r2SCAN ΔSCF on r2SCAN+rVV10 geometries predicts that a Cl atom (bonded to Ge) of intact adsorbed GeCl4 on bare Ir(111) (coverage 0.98 per nm²) (remark: not checked against measurements; partly dissociated, with a bond stretched by over 18%; at best metastable, as a reacted form is lower; a charge-transfer final state, so the main line may lie higher) has a ΔBE(Cl 2p3/2) vs. Cl bonded to Ge in GeCl<sub>4</sub>(g) (adsorbate-free surface work function Φ added) of -2.82 eV and a Cl 2p3/2 BE shift due to final-state effects, referenced to Cl bound to Ge in GeCl<sub>4</sub> vapor (WF of the adsorbate-free surface added to the BE) of -2.55 eV.

DFT-r2SCAN predicts that Ti at the coincidence interface of Rh(111) with N-terminated wurtzite AlN(000-1) (one solute atom per 0.75 nm², matched at 4:3 surface cells, rotated by 30°, AlN strained by -0.1% and -0.1%) (remark: not checked against measurements; an idealized interface, with no sites tried inside the AlN) has a free-surface segregation energy in rhodium, solute on the Rh fracture surface, referenced to a bulk substitutional site (negative if bound) of -0.42 eV.

HSE06 ΔSCF on r2SCAN+rVV10 geometries gives a surface N atom (bonded to 3 Ga, and to C of the adsorbate; 0.1 Å above the adsorbate-free surface's top heavy atom) beside intact adsorbed hexafluoroacetylacetone (enol) on clean GaN(10-10) (adsorbed at an areal density of 1.01/nm²) (remark: its lab check passed, but had no case like this; at best metastable, as a reacted form is lower) a N 1s binding energy (referenced to the vacuum level of the adsorbate-free surface, calibrated to one measured line) of 402.58 eV and a XPS chemical shift of N 1s from the substrate component of 0.79 eV.

DFT-r2SCAN predicts that a Zn atom (bonded to 4 O; 3.81 Å from the defect) at an O vacancy holding one H (charge +1; as H on metal; the missing O was bonded to 1 In, 1 Ga and 1 Zn; nearest metals Ga at 1.9 Å, Zn at 2.2 Å, Zn at 2.7 Å, In at 3.0 Å and Ga at 3.7 Å) in amorphous In-Ga-Zn-O (In:Ga:Zn = 2:1:2) (remark: such values missed their lab check; a learned potential made the glass; the sign means little, as η is near 1) has a ⁶⁷Zn quadrupole coupling constant (C_Q) of 21.7 MHz and an electric field gradient asymmetry parameter of 0.92.

RPBE ΔSCF on r2SCAN+rVV10 geometries gives a surface Mo atom (bonded to 10 Mo, and to Si of the adsorbate; level with the adsorbate-free surface's top heavy atom; one of 2 alike) beside reacted SiH3Cl (split into SiH2 (on Mo), H (on Mo) and Cl (on Mo)) on adsorbate-free Mo(110) (adsorbed at an areal density of 0.89/nm²) (remark: its lab check passed, but had no case like this; other products may be lower) a Mo 3d5/2 binding energy (referenced to the Fermi level, calibrated to one measured line) of 227.64 eV and a XPS chemical shift of Mo 3d5/2 from the substrate component of -0.26 eV.

r2SCAN+rVV10 predicts that an O dangling bond (backed by three Hf) with F in place of the O near the interface of amorphous HfO2 on monolayer MoS2 (within non-crystalline HfO<sub>2</sub>, 2.0 Å from interface no. 1) (remark: one site in one model; shallow levels aren't counted) has a charge state stable throughout the bandgap of single-layer MoS<sub>2</sub> of 0.00 e.

transition-state theory with Eckart tunneling on ωB97M-V//ωB97X-D3(BJ) predicts that the gas-phase proton-transfer reaction Ta(CH<sub>3</sub>)<sub>3</sub>Cl<sub>2</sub> + PH<sub>3</sub> → Ta(CH<sub>3</sub>)<sub>2</sub>(PH<sub>2</sub>)Cl<sub>2</sub> + CH<sub>4</sub> (remark: this method missed its lab check on rates) has a log10 P<sub>rxn</sub> (per collision, T = 100 °C, high-pressure limit) of -19.5, a log10 P<sub>rxn</sub> (per collision, T = 200 °C, high-pressure limit) of -16.4, a log10 P<sub>rxn</sub> (per collision, T = 300 °C, high-pressure limit) of -14.4 and a log10 P<sub>rxn</sub> (per collision, T = 400 °C, high-pressure limit) of -12.9.

PBEsol ΔSCF on r2SCAN+rVV10 geometries gives a C atom (in C5H16NSi, which has no bond to the surface; bonded to 3 H and N; one of 2 alike) of reacted SiMe3(NMe2) (turned into C5H16NSi (with H from the slab, with no bond to the surface)) on GaAs(100)-(2×2), ending in As dimers with one H each (adsorbed at an areal density of 0.78/nm²) (remark: its lab check passed, but had no case like this; other products may be lower) a C 1s binding energy (referenced to the vacuum level of the adsorbate-free surface, calibrated to one measured line) of 291.60 eV.

r2SCAN with half a core hole gives an O atom (neighbours Ga at 1.83 Å (which has 4 O), Ga at 2.04 Å (5 O), Ga at 2.06 Å (5 O), Ga at 2.10 Å (5 O)) in amorphous indium-gallium oxide (1:2 In:Ga) (undefected host, quenched structure no. 8, broadening width 1 eV, energies corrected to reproduce the experimental peak in ZnO) (remark: not checked against measurements; a learned potential made the glass) an O K-edge absorption cross section at the 1st of 2 peaks of 1.03 Mb and an O K-edge XANES peak height (absolute cross section, 2nd of 2 peaks) of 1.01 Mb.

PBE0-D3(BJ)/SMD//B3LYP-D4 gives breaking of the Si–N bond in the SiCN model compound Si(CH<sub>2</sub>SiH<sub>3</sub>)(OH)<sub>2</sub>-NHSiH<sub>3</sub> by HF combined with H<sub>3</sub>PO<sub>4</sub> under aqueous conditions (with 3 extra water molecules treated explicitly, 1 mol L⁻¹ preassembled etchant, via an associative pathway) (remark: this method missed its lab check; the change with temperature is unreliable; ωB97M-V's Si-N barriers are far below those from measured etch rates) a log10(k<sub>Eyring</sub>/s⁻¹) per bond at 80 °C with 1 mol/L pre-associated etchant of 4.4 and a log10(k<sub>Eyring</sub>/s⁻¹) per bond at 160 °C with 1 mol/L pre-associated etchant of 3.8.

transition-state theory on r2SCAN+rVV10 gives the etch step (*N)3Si(OH) + H2O(g) + H2O(g) → (*N)2Si(OH)2 + *NH + H2O(g) (H2O breaking the Si-N back bond, with a second H2O as the proton's relay) on (10-10)-oriented β-Si<sub>3</sub>N<sub>4</sub> covered by NH<sub>2</sub> and NH species at respective areal densities of 4.5 and 4.5 per nm² (1.32 nm² slab model) (remark: this method missed its lab check on barriers) a common logarithm of the rate coefficient in s⁻¹ for crossing the barrier from the adsorbed state at 25 °C of -30.7, a common logarithm of the rate coefficient in s⁻¹ for crossing the barrier from the adsorbed state at 250 °C of -12.7 and a common logarithm of the rate coefficient in s⁻¹ for crossing the barrier from the adsorbed state at 600 °C of -3.1.

DFT-r2SCAN gives S diffusion along the coincidence interface of Ir(111) with bcc Ta(110) (matched at 6:5 surface cells, rotated by 19.5°, Ta strained by 0.8% and -1.3%) (remark: this method missed its lab check; an idealized interface; metastable, as the host can rebuild around the defect; the defect probably lies lower away from the interface) an E<sub>segr</sub> vs the solute in its ground-state site in bulk Ir (<0 = bound) of -1.59 eV.